{"compound": "C9H10N2OS", "space_group": "P21, monoclinic", "method": "r2SCAN meta-GGA", "r2SCAN band gap before spin-orbit correction [eV]": 2.86}
{"compound": "bismuth rhodium bromide BiRhBr6", "space_group": "C2, monoclinic", "method": "r2SCAN meta-GGA", "r2SCAN band gap before spin-orbit correction [eV]": 1.38}
{"compound": "Cs2TeO3", "space_group": "P321, trigonal", "method": "r2SCAN meta-GGA", "r2SCAN band gap before spin-orbit correction [eV]": 3.88}
{"compound": "InAgGeTe4", "space_group": "I-4, tetragonal", "method": "r2SCAN meta-GGA", "r2SCAN band gap before spin-orbit correction [eV]": 0.95}
{"compound": "thallium mercury vanadium oxide TlHgVO5", "space_group": "C2/c, monoclinic", "method": "r2SCAN meta-GGA", "r2SCAN band gap before spin-orbit correction [eV]": 1.49}
{"compound": "CaThP2O8", "space_group": "P-1, triclinic", "method": "r2SCAN meta-GGA", "r2SCAN band gap before spin-orbit correction [eV]": 5.34}
{"compound": "potassium aluminum boride KAlB14", "space_group": "Imma, orthorhombic", "method": "r2SCAN meta-GGA", "r2SCAN band gap before spin-orbit correction [eV]": 2.22}
{"compound": "strontium lead titanium oxide SrPbTi2O6", "space_group": "Amm2, orthorhombic", "method": "r2SCAN meta-GGA", "r2SCAN band gap before spin-orbit correction [eV]": 2.13, "measured": "Pb0.5Sr0.5TiO3 (alloy): optical gap = 3.55 eV (film)"}
{"compound": "C7H3AgN2O6", "space_group": "P21/c, monoclinic", "method": "r2SCAN meta-GGA", "r2SCAN band gap before spin-orbit correction [eV]": 1.17}
{"compound": "In2Ba3O4S2", "space_group": "I4/mmm, tetragonal", "method": "r2SCAN meta-GGA", "r2SCAN band gap before spin-orbit correction [eV]": 0.72}
{"compound": "cesium palladium hydride Cs3PdH7", "space_group": "P4/mbm, tetragonal", "method": "r2SCAN meta-GGA", "r2SCAN band gap before spin-orbit correction [eV]": 2.30}
{"compound": "KNaTeF6", "space_group": "P312", "method": "r2SCAN meta-GGA", "r2SCAN band gap before spin-orbit correction [eV]": 4.34}
{"compound": "vanadium oxide V2O5", "space_group": "P-1, triclinic", "method": "r2SCAN meta-GGA", "r2SCAN band gap before spin-orbit correction [eV]": 2.32, "measured": "V2O5 (Pmmn): band gap = 2.23 eV"}
{"compound": "rubidium lithium gallium fluoride Rb2LiGa3F12", "space_group": "R-3m, rhombohedral", "method": "r2SCAN meta-GGA", "r2SCAN band gap before spin-orbit correction [eV]": 6.43}
{"compound": "CdAg2SiSe2S2", "space_group": "Fmm2, orthorhombic", "method": "r2SCAN meta-GGA", "r2SCAN band gap before spin-orbit correction [eV]": 0.95}
{"compound": "NaP15", "space_group": "P-1", "method": "r2SCAN meta-GGA", "r2SCAN band gap before spin-orbit correction [eV]": 1.55}